First-principles data

Crystal  Symmetry  Method  Result
yttrium indium germanide (Y<sub>4</sub>InGe<sub>3</sub>)  Pmm2, #25  r²SCAN  V<sub>zz</sub>(In) -11.0 ×10²¹ V/m²; electric field gradient asymmetry η at the indium nucleus 0.76; magnitude of e²qQ/h at the In site 205 MHz; highest-frequency In NQR line 32.6 MHz
NiH3IO6·6H2O  Pc  r²SCAN+rVV10  effective mass of electrons at an angle of 4° to the crystallographic a axis 0.62 m_e; electron effective mass m<sub>e</sub>* at 4° from the (001) normal 1.0 m_e; m<sub>e</sub>* along b 1.1 m_e
KCrAs2OSe6  C2  r²SCAN+rVV10  As 4p electron count per atom (filled states) 1.9; arsenic 4p band centre (filled states only, valence band top at zero) -4.73 eV; O 2p electron count per atom (filled states) 4.8; oxygen 2p band centre (filled states only, valence band top at zero) -4.73 eV; Se 4p electron count per atom (filled states) 4.4; selenium 4p band centre (filled states only, valence band top at zero) -2.10 eV
strontium vanadium fluoride (Sr<sub>2</sub>VF<sub>6</sub>)  P2<sub>1</sub>/c, #14  r²SCAN+U shifted to the HSE06 gap  long-wavelength refractive index 1.50; high-frequency relative permittivity 2.25; index of refraction at 589 nm 1.51; zero-frequency electronic birefringence Δn(0) 0.017; optical anisotropy Δn (589 nm) 0.018; reciprocal dispersive power 78